At the r2SCAN+rVV10//rev-vdW-DF2 level, formation of cyclo[CCHCHCH(O)CHCH]* and H* from cyclo[CH(O)CHCHCHCHCH]* on the Ir(100) facet (remark: not checked against measurements) shows a ΔE$_{rxn}$ (species adsorbed separately) of -0.18 eV.
At the r2SCAN+rVV10//rev-vdW-DF2 level, the reaction Al(EtCp)(CH3)2* → Al(CH3)2* + (EtCp)* on Al-terminated NiAl(100) (remark: this method puts whole depositions too far uphill; an adsorbate's ring lies on the surface, and has nearly left its metal) shows a ΔE$_{rxn}$ (species adsorbed separately) of -0.74 eV.
At the optB88-vdW//rev-vdW-DF2 level, the reaction Al(N(CH3)2)(acac)* → Al(acac)* + N(CH3)2* on Al-terminated Ni2Al3(10-11) (acac: acetylacetonate) (remark: this method puts whole depositions too far uphill) shows a ΔE$_{rxn}$ (species adsorbed separately) of 0.00 eV.
According to r2SCAN+rVV10//rev-vdW-DF2, CH$_{2}$NH$_{2}$* → CH$_{2}$* + NH$_{2}$* on D0₂₃ ZrAl$_{3}$(110) (Al-terminated) (remark: not checked against measurements) has a ΔE$_{rxn}$ (species adsorbed separately) of -1.31 eV.
At the r2SCAN+rVV10//rev-vdW-DF2 level, HCOOH* → CHOH* + O* on Ru(0001) precovered with 5.9 O/nm² (1.02 nm² surface supercell) (remark: not checked against measurements) shows a ΔE$_{rxn}$ (species adsorbed separately) of 0.19 eV.
At the rev-vdW-DF2 level, SiBrCl$_{2}$* scission to SiCl$_{2}$* + Br* on Si-terminated ZrSi$_{2}$ (021) (axis convention c < a < b) (remark: not checked against measurements) shows a ΔE$_{rxn}$ (species adsorbed separately) of -0.78 eV.
According to ωB97M-V//r2SCAN+rVV10, the ligand transfer F* + GaCl3 → Cl* + GaFCl2, which hands Cl to a top Mg atom (originally bonded to 5 F) on (110) facet of MgF$_{2}$ (surface unit cell of 1.58 nm²) (remark: not checked against measurements; the ligand ends on another atom) has an overall reaction energy, separated reactants to separated products of 0.69 eV.
At the r2SCAN+rVV10//rev-vdW-DF2 level, CH$_{2}$CHCH* → CHCHCH* + H* on the Si-terminated Mo$_{5}$Si$_{3}$(110) surface (remark: not checked against measurements) shows a ΔE$_{rxn}$ (species adsorbed separately) of -0.21 eV.
According to r2SCAN+rVV10, the reaction SiCl3* + H* → SiCl2* + HCl(g) (elimination from an adsorbed fragment; the group's Cl leaves with the other site's H, and its Si atom bonds to that site) at the two atoms of one dimer (Ge-SiCl3 and Ge-H) on otherwise H-covered Ge(001)-2×1 (2.56 nm² cell) (remark: not checked against measurements) has a reaction energy ΔE$_{r}$ to the isolated products of 2.13 eV, an E$_{rxn}$, adsorbed final state, no desorption of 1.86 eV and a ΔE$_{des}$ of the gaseous product of 0.27 eV.
According to r2SCAN+rVV10, the reaction C5H5* → C5H4* + H* (ligand's decomposition on a metal; following CpH → C5H5* + H) on bare Al(111) facet (surface cell area 1.10 nm²) (remark: not checked against measurements) has a reaction energy, E(products) − E(reactants) of 0.83 eV and a reaction energy to the product at the most stable site found of 0.73 eV.
According to HSE06-D3(BJ)//r2SCAN+rVV10, the etch step (*NH)(*O)SiF2 + HF(g) + NH3(g) → (*NH)SiF3 + *OH + NH3(g) (HF breaking the Si-O back bond, with NH3 as the proton's relay; once the site has reacted with 1 HF) on amorphous Si$_{2}$N$_{2}$O with NH$_{2}$, OH and NH surface densities of 1.7, 3.4 and 3.4 nm⁻², respectively (at the Si that loses its 1.62 Å bond, starting from F at 1.58 and 1.60 Å, O at 1.62 Å and N at 1.68 Å, 1.18 nm² surface cell) (remark: not checked against measurements; one patch of a glass that a learned potential made; one site of one small amorphous model; the surface is metastable, as it has a lower form) has a reaction energy from separated reactants to separated products at the most favorable site found of -0.67 eV.
According to optB88-vdW//rev-vdW-DF2, the reaction CH3C(CH3)NC(CH2)NCH(CH2)CH2* → CH3C(CH2)NC(CH2)NCH(CH2)CH2* + H* on Ni/Si-terminated NiSi(010) (axes b < a < c) (remark: not checked against measurements) has a ΔE$_{rxn}$ (species adsorbed separately) of -0.70 eV.
At the RPBE//rev-vdW-DF2 level, the reaction Al(C2H5)(dmap)* → Al(dmap)* + C2H5* on Al/Cu-terminated η2-CuAl(001) (axes b < c < a) (dmap: 1-dimethylamino-2-propoxide) (remark: this method puts whole depositions too far uphill) shows a ΔE$_{rxn}$ (species adsorbed separately) of -0.21 eV.
At the RPBE//rev-vdW-DF2 level, the reaction HfCp2(NH)* → HfCp2N* + H* on Hf/N-terminated HfN(100) (remark: this method puts whole depositions too far uphill; an adsorbate's ring lies on the surface, and has nearly left its metal) shows a ΔE$_{rxn}$ (species adsorbed separately) of 0.15 eV.
At the rev-vdW-DF2//r2SCAN+rVV10 level, the reaction SiH2Cl* → SiH2* + Cl* (decomposition of an adsorbed fragment; the group's Cl moves to a surface Si atom that is three or more bonds from its site, and its Si atom bonds to a surface Si atom that is two bonds from its site) at the two atoms of one dimer (Si-SiH2Cl and Si-Cl) on otherwise clean Si(001)-2×1 with one C atom in the nearest top site of the same kind that isn't bonded to the site (surface cell area 2.36 nm²) (remark: not checked against measurements; the reference surface relaxed to a lower form) shows a reaction energy to the product at the most stable site found of -0.56 eV.
At the rev-vdW-DF2//r2SCAN+rVV10 level, the ligand transfer F* + AlCl(CH3)2 → Cl* + AlF(CH3)2, which hands Cl to a top Al atom (originally bonded to 6 F; already with 1 Cl in place of as many F) on α-AlF3(01-12) at its sixfold site (1.92 nm² cell) (remark: not checked against measurements; the ligand ends on another atom) shows an overall reaction energy, separated reactants to separated products of 0.10 eV.